{"formula": "Pd2TiIn", "sg": "Fm-3m", "xc": "r²SCAN", "density [g/cm³]": 9.51, "cohesive energy [eV/atom]": 4.44, "states at Fermi level [per eV per atom]": 0.843}
{"formula": "triclinic Pd7CoS2", "sg": "P1", "xc": "r²SCAN", "density [g/cm³]": 9.84, "energy above competing phases [meV/atom]": 50, "cohesive energy [eV/atom]": 4.10, "states at Fermi level [per eV per atom]": 0.40}
{"formula": "Mg3ScAlN4", "sg": "Pnnm", "xc": "r²SCAN", "density [g/cm³]": 3.08, "energy above competing phases [meV/atom]": 309, "cohesive energy [eV/atom]": 4.60}
{"formula": "orthorhombic MoBr2F2", "sg": "Cmce", "xc": "r²SCAN+U+rVV10", "density [g/cm³]": 4.19, "energy above competing phases [meV/atom]": 109}
{"formula": "MgW2CoP4", "sg": "P3m1", "xc": "r²SCAN+rVV10", "density [g/cm³]": 8.22, "energy above competing phases [meV/atom]": 79, "cohesive energy [eV/atom]": 5.20, "states at Fermi level [per eV per atom]": 0.31}
{"formula": "orthorhombic TiAl2S4", "sg": "Pmmn", "xc": "r²SCAN+rVV10", "density [g/cm³]": 3.04, "energy above competing phases [meV/atom]": 43, "cohesive energy [eV/atom]": 4.87, "states at Fermi level [per eV per atom]": 0.14}
{"formula": "Cu2CdMn3O8", "sg": "P4332", "xc": "r²SCAN+rVV10", "density [g/cm³]": 6.04, "energy above competing phases [meV/atom]": 25, "cohesive energy [eV/atom]": 4.70}
{"formula": "orthorhombic Al2Ga2Zn3Mn4Mo2B2", "sg": "Cmmm", "xc": "r²SCAN", "density [g/cm³]": 6.90, "energy above competing phases [meV/atom]": 77, "cohesive energy [eV/atom]": 3.82, "states at Fermi level [per eV per atom]": 0.40}
{"formula": "orthorhombic Sn2GeO6", "sg": "Pbcn", "xc": "r²SCAN+rVV10", "density [g/cm³]": 6.92, "energy above competing phases [meV/atom]": 29, "cohesive energy [eV/atom]": 5.03}
{"formula": "triclinic Ti2CrO7", "sg": "P-1", "xc": "r²SCAN+rVV10", "density [g/cm³]": 3.52, "cohesive energy [eV/atom]": 6.01}
{"formula": "Ti3SiO8", "sg": "Pnn2", "xc": "r²SCAN+U", "density [g/cm³]": 4.32, "energy above competing phases [meV/atom]": 83}
{"formula": "NiPd3Cu4", "sg": "Im-3m", "xc": "r²SCAN", "density [g/cm³]": 10.25, "energy above competing phases [meV/atom]": 71, "cohesive energy [eV/atom]": 4.10, "states at Fermi level [per eV per atom]": 0.46}
{"formula": "tetragonal arsenic pentoxide", "xc": "r²SCAN", "density [g/cm³]": 4.43, "energy above competing phases [meV/atom]": -141, "cohesive energy [eV/atom]": 4.01, "measured": "As2O5 (P212121): cohesive energy 4.32 eV per atom; As2O5 (phase not stated): density 4.32 g/cm³ (described as amorphous powder)"}
{"formula": "orthorhombic Rh3Co2Fe3", "sg": "Cmmm", "xc": "r²SCAN", "density [g/cm³]": 9.61, "energy above competing phases [meV/atom]": 77, "cohesive energy [eV/atom]": 5.07, "states at Fermi level [per eV per atom]": 0.57}
{"formula": "triclinic IrNiO3", "sg": "P-1", "xc": "r²SCAN+U", "density [g/cm³]": 9.53}
{"formula": "CrTiF8", "sg": "P-1", "xc": "r²SCAN+U+rVV10", "density [g/cm³]": 3.26, "energy above competing phases [meV/atom]": 6}